{"compound": "Ga2RuO6", "space_group": "Pmc21", "method": "r2SCAN", "energy of formation [eV per atom]": -1.5}
{"compound": "LiHg2FeTe4", "space_group": "I-42m", "method": "r²SCAN+rVV10", "energy of formation [eV per atom]": -0.3}
{"compound": "GaSbO3", "space_group": "R-3", "method": "r²SCAN+rVV10", "energy of formation [eV per atom]": -1.8}
{"compound": "MgSn2As2", "space_group": "I41/amd", "method": "r²SCAN+rVV10", "energy of formation [eV per atom]": -0.3}
{"compound": "La4Co3Ru", "space_group": "R-3m", "method": "r2SCAN", "energy of formation [eV per atom]": -0.1}
{"compound": "Fe11O16", "space_group": "Pm", "method": "r²SCAN+U", "energy of formation [eV per atom]": -1.6}
{"compound": "YAg2ScO4", "space_group": "P2/c", "method": "r2SCAN", "energy of formation [eV per atom]": -2.5}
{"compound": "SrSc2SiO6", "space_group": "Pnma", "method": "r2SCAN", "energy of formation [eV per atom]": -3.5}
{"compound": "VMn5C3", "space_group": "P2/m", "method": "r2SCAN", "energy of formation [eV per atom]": -0.1}
{"compound": "SrAlSbO4", "space_group": "P4/nmm", "method": "r2SCAN", "energy of formation [eV per atom]": -2.5}
{"compound": "RuIrSe4", "space_group": "P21/c", "method": "r²SCAN+rVV10", "energy of formation [eV per atom]": -0.4}
{"compound": "CuNbO4", "space_group": "P21/m", "method": "r2SCAN", "energy of formation [eV per atom]": -1.8}